We ran LDA on monoclinic ZnSiO₃ (100) (No. 12) (17.8 Å film) and found that its calculated smallest direct gap is 1.585 eV.
We ran r²SCAN on triclinic ordered Al₀.₂₅In₀.₇₅P₀.₅As₀.₅ (No. 1) and found that its mean electron mass is 0.08 m_e.
When orthorhombic ordered Si₆Sn₀.₅Ge₀.₅C₅ (No. 38) is calculated with r²SCAN, the mean distance from Sn to its 4 nearest neighbours is 2.516 Å.
We ran PBE+D3(BJ) on trigonal ordered GaTe₀.₅Se₀.₅ (No. 164) and found that its volume is 27 Å³/atom.
We ran r²SCAN on the point defect v_C× in cubic NbC (54-atom cell, C-rich) (remark: doubtful) and found that its defect formation energy is 0.2 eV.
When α-TiNI (No. 59) is calculated with LDA, the energy of formation is -1.6 eV/atom.
We ran PET-OMat-S (machine-learned potential) on the (0001) surface of Pt3In2 (P63/mmc) (13.7 Å film) and found that its surface energy is 0.7 J/m2.
When the point defect Sbᵢ× in tetragonal ordered InP₀.₅Sb₀.₅ (No. 115) (32-atom cell) is calculated with r²SCAN (remark: doubtful), the net spin moment of the cell is 1 μB.
When SbGaSe2Te (Pm) is calculated with LDA (remark: doubtful: it includes the strain energy of another functional's geometry), the energy of formation is -0.2 eV/atom.
We ran MACE-MPA-0 (machine-learned potential) on Sc8AlInN10 (P4/m) and found that its energy of formation is -1.6 eV/atom.
We ran GGA-PBEsol on orthorhombic Pb₄HfNbTi₂O₁₂ (No. 38) and found that its energy of formation is -2.3 eV/atom.
In the lab, the (001) surface of Al (Fm-3m) shows a work function of 4.41 eV (fcc, (001) face). When cubic Al (001) (No. 225) (6.1 Å film) is calculated with GGA-PBE, the work function is 4.3 eV.
When Al4SnSiO10 (Amm2) is calculated with GGA-PBEsol, the volume is 10 Å³/atom.
We ran PET-OMat-S (machine-learned potential) on the point defect v_S× (next to 4 Bi and 2 Sb) in a sheet of Bi₃SbS₃Te₃ (20-atom cell, from the pure elements) and found that its defect formation energy is 1.8 eV.
We ran GGA-PBE on trigonal ZrTa₅C₆ (No. 164) and found that its density of states within about 0.4 eV of the Fermi level is 0.309 states/eV per atom.
We ran vdW-DF on monoclinic SrZn₂N₂ (110) (No. 10) (7.6 Å film) and found that its density of states within about 0.2 eV of the Fermi level is 0.154 states/eV per atom.
We ran SevenNet-0 (machine-learned potential) on rhombohedral AlGaO₃ (0001) (No. 148) (17.7 Å film) and found that its surface energy is 0.9 J/m2.
When trigonal Mg₂ZnO₃ (10-10) (No. 164) (10.4 Å film) is calculated with r2SCAN+D4 (remark: doubtful: it includes the strain energy of another functional's geometry), the surface energy is 3.0 J/m2.
When hexagonal Li3P (P63/mmc) is calculated with GGA-PBEsol, the calculated band gap is 0.6 eV.
We ran optB88-vdW on a sheet of HfTaTe4 (P2/m) (3 layers) and found that its work function is 4.7 eV.
We ran GGA-PBEsol on orthorhombic TiNbB₂ (100) (No. 31) (9.3 Å film) (remark: doubtful: it includes the strain energy of another functional's geometry) and found that its surface energy is 3.6 J/m2.
When the (001) facet of osbornite (TiN) (8.4 Å film) is calculated with PET-OMat-S (machine-learned potential), the surface energy is 1.1 J/m2.
We ran GGA-PBEsol on a sheet of monoclinic VSnSe₄ (No. 12) (2 layers) and found that its work function is 5.4 eV.
When a sheet of monoclinic SnSSe (No. 12) (3 layers) is calculated with PBE+D3(BJ), the mean distance to the nearest neighbour is 2.629 Å, the height between the outermost atoms is 15.15 Å and the mean spacing of the layers is 5.948 Å.